{"formula": "pristine monoclinic HfO2(001)", "case": "surface Hf atom (bonded to 6 O, and to C of the adsorbate; 0.8 Å below the adsorbate-free surface's top heavy atom) beside reacted AlMe3 (split into C2H6Al (on Hf and O) and CH3 (on Hf)), adsorbed at an areal density of 0.95/nm²", "xc": "r²SCAN ΔSCF on r²SCAN+rVV10 geometries", "remark": "its lab check passed, but had no case like this; the surface is metastable, as it has a lower form; its calibration, in a metal, may not carry over; other products may be lower; less sure for a transition metal in a compound", "Hf 4f7/2 XPS binding energy referred to the vacuum level of the surface before adsorption and calibrated to a single measured peak [eV]": 22.18}